formula  symmetry  case  method  remark  result
In4AsP3  P-43m  Sn on P's site, an ordered alloy  r2SCAN+rVV10  the spin is unsure  N_unpaired (q = +1) 2; N_unpaired (q = 0) 1; N_unpaired (q = -1) 0.0; local magnetic moment on the Sn atom in charge state +1, within its PAW sphere 0.42 Bohr magnetons; local magnetic moment on the Sn atom in charge state 0, within its PAW sphere 0.21 Bohr magnetons
monoclinic HfO2  P21/c  interstitial B, net spin 0 μB at charge +3 and 1 μB at charge +2, in a metastable form at charge +3  DD-r2SCAN  one charge is never the lowest (negative U); the host also self-traps holes; from an extrapolated curve; such barriers missed their lab check, and real ones can be far lower  nonradiative hole capture barrier in the Marcus approximation, charge state +2 before capture 0.83 eV
bare Ru(0001)  -  reaction HfCp(NMe2)3 → C11H22HfN3* + H* (by C-H scission; HfCp(NMe2)3 = (cyclopentadienyl)tris(dimethylamido)hafnium) at a full inhibitor layer of (dimethylamino)trimethylsilane (bound by SiMe3(NMe2) → SiC5H14N* + ½ H2; 1.9 per nm²), less one molecule per cell,, 1.57 nm² cell  r2SCAN+rVV10  not checked against measurements  TS energy relative to separated reactants -1.85 eV; barrier height measured from the adsorbed state 0.44 eV; increase in TS energy caused by the inhibitor, relative to the uninhibited surface, each at its best site 1.20 eV; reaction energy to the adsorbed products, relative to the separated reactants -2.82 eV
monoclinic InGaZnO4  #10  Sn_In–V_Ga complex, cation-ordered supercell, global-minimum configuration found per charge state  r²SCAN  not checked against measurements  Ω_rel for q = -2 with EF at the valence-band maximum 0.9 Å3; relaxation volume in charge state -2 with the Fermi level at the conduction band minimum -5.4 Å3; rate of change of the formation energy with equibiaxial tensile strain in (001), charge -2, Fermi level at the top of the valence band -146 meV/%; formation energy strain slope, uniaxial tension ∥ [100], q = -2, EF − E_VBM = 0 -12 meV/%
atomic Ti adlayer on Si-terminated C54-TiSi2(111)  -  periodic surface cell of 1.36 square nanometres  RPBE//rev-vdW-DF2  not checked against measurements  mean formation energy per adsorbate at 0.7 per nm², against Ti(s) -0.28 eV; mean formation energy per adsorbate at 2.9 per nm², against Ti(s) -0.24 eV; mean formation energy per adsorbate at 17.6 per nm², against Ti(s) 0.00 eV
α-cristobalite SiO2(101) with 4.9 single silanols per nm²  -  C atom (bonded to 3 H and C; one of 3 alike) of intact adsorbed AlEt3, coverage 0.61 per nm²  r2SCAN ΔSCF on r2SCAN+rVV10 geometries  not checked against measurements  C 1s core-level shift with respect to C bound to 3 H and one C in gas-phase triethylaluminum -0.91 eV; initial-state part of the C 1s shift (relative to C bonded to 3 H and C in gaseous AlEt3) -0.14 eV; final-state (screening) part of the C 1s shift (relative to C bonded to 3 H and C in gaseous AlEt3) -0.77 eV
a single Ru adatom on Cu(100) with Ag in a quarter of its top layer  -  -  r2SCAN+rVV10  this method missed its lab check on metal adatoms; the adatom is metastable, as it's lower once it enters or rearranges the surface; the added element's arrangement is assumed  energy change on adsorbing an isolated atom on the surface (negative if bound) -3.598 eV
reactant complex of the gas-phase abstraction Ir(acac)(cod) + H → Ir(CH3C(O)CHC(CH2)O)(cod) + H2  -  doublet; acac: acetylacetonate, cod: 1,5-cyclooctadiene  ωB97X-D3(BJ)  -  C-H bond length (bond that breaks during the reaction) 1.10 Å; Mayer bond order for the carbon–hydrogen bond that undergoes cleavage in the reaction 0.95; hydrogen–hydrogen distance for the bond formed by the reaction 4.44 Å; bond order (Mayer) of the H-H bond created by the reaction 0.00